crystal & symmetry & case & theory & lowest Γ-point optical phonon frequency from a machine-learned potential (negative if imaginary) [1/cm] & maximum phonon frequency at Γ from a machine-learned interatomic potential (no NAC) [1/cm] & MLIP-predicted frequency of the softest cell-doubling mode (negative for an unstable mode) [1/cm] & largest imaginary phonon frequency from a machine-learning potential (given as negative, 0 if none) [1/cm] & upper limit of the phonon spectrum predicted by an ML potential [1/cm] & average phonon frequency from a machine-learning interatomic potential [1/cm] \\
\hline
PtRb2As2 & No. 63 & - & a learned potential, harmonic, on a structure that the potential relaxed and DFT didn't & 41 & 288 & 26 & 0 & 289 & 109 \\
SiNCl & No. 29 & element: N & a learned potential, harmonic, on a structure that the potential relaxed and DFT didn't & 85 & 1015 & 20 & 0 & 1077 & 473 \\
AlCdLa & No. 12 & - & a learned potential, harmonic, on a structure that the potential relaxed and DFT didn't & 54 & 320 & 44 & 0 & 323 & 138 \\
Ni4LiSi & No. 65 & element: Ni & a learned potential, harmonic, on a structure that the potential relaxed and DFT didn't & 172 & 548 & 94 & 0 & 550 & 264 \\